{"formula": "Al6NiCoRu4", "sg": "Cmmm, orthorhombic", "xc": "LDA", "remark": "doubtful", "D(E) averaged from about 0.4 eV below to about 0.4 eV above E_F [states/eV per atom]": 0.528, "spin polarization near the Fermi level [%]": -5.67}
{"formula": "NbTa2N3", "sg": "Imm2, orthorhombic", "case": "ordered, space group Imm2, 50% unlike pairs", "xc": "r²SCAN", "D(E) averaged from about 0.4 eV below to about 0.4 eV above E_F [states/eV per atom]": 0.058}
{"formula": "FeSbS4", "sg": "Cm, monoclinic", "case": "applied [010]–[001] shear of +6.75%", "xc": "PBE+D3(BJ)", "D(E) averaged from about 0.4 eV below to about 0.4 eV above E_F [states/eV per atom]": 0.752, "largest local spin magnetic moment μ_spin [μB]": 1.846, "E_strain [meV per atom]": 1.660, "σ_shear [GPa]": 0.319}
{"formula": "Ga4Hf", "sg": "Im-3m, cubic", "xc": "GGA-PBE", "D(E) averaged from about 0.4 eV below to about 0.4 eV above E_F [states/eV per atom]": 0.969, "maximum zone-centre vibrational frequency of the computational cell [cm⁻¹]": 231.3}